First-principles data

[r²SCAN] amorphous oxide of In and Ga in the atomic ratio 3:1, O atom (bonded to 2 In and 1 Ga; 3.39 Å from the defect) at an O vacancy holding one H (charge +1; as H on metal; the missing O was bonded to 2 In and 1 Ga; nearest metals Ga at 1.8 Å, In at 2.6 Å, In at 2.6 Å, Ga at 2.9 Å and In at 3.6 Å) (remark: such values missed their lab check; a learned potential made the glass): oxygen-17 quadrupolar coupling C_Q = 4.56 MHz, asymmetry parameter η of the electric field gradient tensor = 0.02
[rev-vdW-DF2] CH3CH2CO + O → CH3CHCO + OH reaction with all species adsorbed on Co(0001) (remark: this method missed its lab check): E_act vs. separately adsorbed reactants = 1.17 eV
[r2SCAN-D4//ωB97X-D3(BJ)] fragmentation of the vapor-phase CuCl(py) complex on electron capture into a CuCl⁻ ion and a pyridine molecule, py: pyridine (remark: not checked against measurements): thermochemical threshold Eth(0 K) = 0.64 eV
[r2SCAN+rVV10] amorphous SiBCN (hydrogen content 8 at.%, cell composition Si28B24N54C8H10), one H2O molecule (remark: not checked against measurements; the glass is a bond-switching model; for the intact gas, which may also react with the glass): dissolution energy at the most favourable site (referenced to the free gas, negative for binding, 5-cell median) = -0.98 eV, median of the minimum-energy-site solution energies of 5 cells (ZPVE included, free gas as reference, negative means bound) = -0.87 eV
[PBEsol + non-self-consistent spin-orbit coupling on rescaled r2SCAN geometries] cubic Ir-Al compound IrAl (space group Pm-3m), freestanding (110) thin film (t = 1.06 nm), slab of 5 atomic layers, ordered H adlayer (7.9 atoms/nm²) on the top surface, 300 K, transport along [001] (remark: not checked against measurements): ballistic-limit G/W (chemical potential shift Δμ = -0.2 eV) = 9.50 G₀/nm, ballistic-limit G/W (chemical potential shift Δμ = -0.1 eV) = 8.82 G₀/nm, ballistic-limit G/W (chemical potential shift Δμ = +0.1 eV) = 8.12 G₀/nm, ballistic-limit G/W (chemical potential shift Δμ = +0.2 eV) = 7.19 G₀/nm
[r²SCAN] Sn at the Σ3 (112)[1-10] symmetric tilt grain boundary in fcc Rh, most stable site, one solute atom per 0.71 nm²: nearest Rh neighbour distance from the Sn solute = 2.65 Å, atoms-in-molecules (AIM) charge of the Sn solute atom = 0.86 e, Voronoi atomic volume of segregated Sn = 15.9 Å3
[harmonic transition-state theory on RPBE//rev-vdW-DF2] the reaction Al(iPr-amd)(C2H5)* → Al(C2H5)* + iPr-amd* on Al/Co-terminated CoAl(110), iPr-amd: N,N'-diisopropylacetamidinate: log10 of the forward rate constant in s⁻¹ at 200 °C = -0.3, log10 of the forward rate constant in s⁻¹ at 300 °C = 1.7, log10 of the forward rate constant in s⁻¹ at 400 °C = 3.1, lg(k_rev/s⁻¹) at 300 °C, site-normalised, unit coverages = 5.5
[one-shot HSE06 on r2SCAN+rVV10 orbitals and geometries] a free-standing (111) film of 3 cation layers cut from polar orthorhombic (Pca21) Hf0.5Zr0.5O2, polar axis c, Hf and Zr in alternate planes, in-plane lattice relaxed, with areas as cut, bare (remark: not checked against measurements; the k-mesh can miss a band edge): ionization potential E_vac − E_VBM at the positively polarized surface = 7.03 eV, ionization potential (IP) of the negative polar face = 8.23 eV, electron affinity χ of the positively poled surface = 2.04 eV, EA (negative polar face) = 3.24 eV, computed Eg (counting any surface states) = 4.99 eV
[PBEsol on r2SCAN geometries] cubic InP (indium phosphide) (space group F-43m), shear displacement of 1/2[1-10] across the (111) slip plane, shuffle plane, 3% tension along the slip-plane normal, work done against that constant stress included (remark: not checked against measurements): unstable stacking-fault energy, relaxed only along the normal = 914 mJ/m²
[PBEsol + Landauer transport] the Σ9 (221)[1-10] symmetric tilt grain boundary in rock-salt TiN (remark: the same calculation in r2SCAN missed its lab check on pure metals' clean boundaries): specific resistance (resistance × area) = 1.31 fΩ m², mean electron reflection probability = 63.0 %, ballistic Landauer conductance per unit area = 0.4808 ×10¹⁵ S/m²
[r2SCAN+rVV10//rev-vdW-DF2] elementary step Ir(cyclo[CCHCHCHCH])(ads) → Ir(ads) + cyclo[CCHCHCHCH](ads) on the Ir(211) surface (remark: this method puts whole depositions too far uphill): reaction energy with each species adsorbed separately = 0.16 eV
[PBEsol ΔSCF on r2SCAN+rVV10 geometries] hydroxylated (-111) surface of monoclinic ZrO2 with 4.5 bridging OH groups per nm², O atom (bonded to H and C, and to Zr of the surface; donating an H bond to O) of intact adsorbed iPrOH, at a coverage of 0.75/nm² (remark: its lab check passed, but had no case like this; a bond of the surface opens): O 1s core-electron binding energy (CEBE) from the adsorbate-free substrate's vacuum level on a scale anchored to one measured line = 537.10 eV, O 1s core-level shift with respect to the substrate line = 2.27 eV
[HSE] O vacancy near the interface of SiO2 on 4H-SiC, polar (0001)/(000-1) faces, 3.1 Å into a-SiO2 from interface 1, SiO2/4H-SiC(0001) (Si face), 2 Si neighbors (remark: one site in one model): spin-only total magnetic moment of the supercell, charge state +2 = 0.00 Bohr magnetons, shortest Si-Si distance across the vacancy in charge state +2 = 4.74 Å
[r2SCAN+rVV10] amorphous SiOₓ with x = 1.75 (modelled as Si40O70), reaction Si-Si + HF → Si-F + H-Si of one molecule with one Si-Si bond, at one 2.32 Å bond picked as typical, with the attacked Si bonded to 3 O and 1 Si, and the leaving Si to 3 O and 1 Si at angles of 104°, 114° and 115° to the bond, before the molecule comes (remark: the glass is a bond-switching model): QTAIM charge of the attacked Si center = 2.47 e, Bader charge on the leaving Si atom = 2.45 e
[RPBE//r2SCAN+rVV10] molybdenum (110) surface, bare before adsorption, with 10.7 × 10¹⁴ Br atoms/cm² adsorbed, removal of one surface atom as MoBr4(g), 0.84 nm² surface cell (remark: not checked against measurements; an upper bound): minimum removal energy over the sites sampled, any ligands coming from the surface = -0.54 eV
[transition-state theory on rev-vdW-DF2//r2SCAN+rVV10] methylated a-SiO2 (SiOCH model) with 2.8 Si-CH3 and 1.4 OH per nm², reaction O-H* + Al(iBu)3 → O-Al(iBu)2* + isobutane (Al(iBu)3 = triisobutylaluminium), surface cell area 1.45 nm², p = 10 Pa (remark: this method missed its lab check on sticking probabilities; crowded by its periodic images; one patch of a glass that a learned potential made; the slab may have a lower form): log10(net TOF / s⁻¹) at 150 °C, without competing reactions = 4.3, log10(net TOF / s⁻¹) at 250 °C, without competing reactions = 4.2, log10(net TOF / s⁻¹) at 350 °C, without competing reactions = 3.9, log10(net TOF / s⁻¹) at 450 °C, without competing reactions = 3.3
[ωB97M-V//ωB97X-D3(BJ)] gas-phase bond cleavage in RhBr(CO)⁻ yielding Rh(CO) + Br⁻ (remark: not checked against measurements): D(0 K) = 2.25 eV
[HSE06 on r2SCAN geometries] amorphous mixed oxide of indium, gallium and zinc in the atomic proportions 1:1:4, O atom (bonded to 4 Zn; 2.64 Å from the defect) at interstitial H (charge -1; as H on metal; nearest metals Zn at 1.7 Å, Zn at 1.8 Å, Zn at 2.4 Å, Zn at 2.6 Å and Zn at 2.6 Å) (remark: such values missed their lab check; a learned potential made the glass; usually not the lowest form at this charge): oxygen-17 quadrupolar coupling C_Q = 3.12 MHz
[r2SCAN+rVV10 on rev-vdW-DF2 geometries] H-capped Si(111) (every first-layer Si bearing a single H), ordered monolayer of the alkene C20H40 (Si-H* + R-CH=CH2 → Si-CH2CH2R*, R = octadecyl), 2-molecule cell, 5.21 molecules/nm² (remark: not checked against measurements): per-molecule reaction energy ΔEr (from the uncoated surface and gaseous reactant, ΔEr < 0 favorable) = -2.21 eV
[PBEsol on r2SCAN+rVV10 geometries] PbTiO3(001) thin-film capacitor (polar tetragonal P4mm phase) with VN(001) electrodes at zero bias (short circuit), 17 cation planes thick, ending in PbO, rock-salt VN strained to fit the film, abrupt single-domain model (remark: not checked against measurements; the electrode is strained by up to 5.3%; carriers spilled into the film in r2SCAN+rVV10, so barriers and fields reflect a pinned band edge, not the interface): through-thickness electric field in the film (positive along P, negative against it) = 0.2 MV/cm
[HISS] an O dangling bond (backed by one Al) near the interface of amorphous Al2O3 on monolayer MoS2, 0.3 Å into the amorphous Al2O3 from interface 2 (remark: one site in one model; shallow levels aren't counted; a nearby site is lower; a lower state of another sort isn't counted; includes a wider rearrangement of the stack): energetically favored charge state with EF at the top of the valence band of monolayer MoS2 = 1 e, most stable charge state for EF at the CBM of single-layer MoS2 = -1 e
[rev-vdW-DF2] dissociation of adsorbed Al(C2H5)3 into adsorbed Al(C2H5)2 and C2H5 on the Al-terminated RuAl(100) surface precovered with 14.9 aluminum atoms per nm², surface cell area 1.07 nm² (remark: this method missed its lab check on clean surfaces' barriers; an adsorbed state may be short-lived; the layer is metastable; no saddle, as the path falls straight to the products; the top lies below the separated reactants or products): activation energy along the proposed path, from the adsorbed reactant = -0.01 eV
[PBE0-D3(BJ)/SMD//B3LYP-D4] aqueous cleavage of the Si-H bond of Si(NH2)3-H (a cluster model of hydrogen-rich nitride or polysilazane) by OH⁻, extra explicit waters: 3, etchant: 1 M, mechanism: associative (remark: this method missed its lab check): effective activation Gibbs energy at 25 °C (maximum rise above the lowest preceding minimum, reactants included) = 62.5 kJ/mol, log10 k (Eyring, per bond, k in s⁻¹, 25 °C, 1 M etchant) = 1.8
[RPBE//rev-vdW-DF2] reaction Ru(C6H6)(chd)* → Ru(cyclo[CH2CHCHCHCHCH])(C6H6)* + H* on Ru/Si-terminated CsCl-type RuSi(110), chd: 1,3-cyclohexadiene (remark: the top lies below the separated reactants or products): TS energy vs. gas-phase reactant = 0.90 eV